Calculated properties

Within r2SCAN, Ni2SnTe (P-6m2) is found to have a net magnetic moment of 0.00 μB/atom. RbBaBi (Pnma) was studied in r2SCAN, where its net magnetic moment equals 0.00 μB/atom. Within PBE, SrSiH8 (P-31c) is found to have a net magnetic moment of 0.00 μB/atom. Cs2RbPtAu (P3m1) was studied in HSEsol, where its net magnetic moment equals 0.00 μB/atom. KLaTi2O6 (R3) was studied in r2SCAN, where its net magnetic moment equals 0.00 μB/atom. Within HSE06, Na2PdH3 (Fmm2) is found to have a net magnetic moment of 0.00 μB/atom. Within r²SCAN+rVV10, CsGaBr3 (Fm-3m) is found to have a net magnetic moment of 0.00 μB/atom. Within r2SCAN, Y2OS2 (P21/c) is found to have a net magnetic moment of 0.00 μB/atom. Within r²SCAN+U, Fe2SiO4 (Pnma) is found to have a net magnetic moment of 0.00 μB/atom. Within r2SCAN, sodium sulphide (Na2S) (Cmce) is found to have a net magnetic moment of 0.00 μB/atom. NaAlS2 (I-42d) was studied in r2SCAN, where its net magnetic moment equals 0.00 μB/atom. Within r²SCAN+U, Fe2AuF3 (Imm2) is found to have a net magnetic moment of 0.00 μB/atom.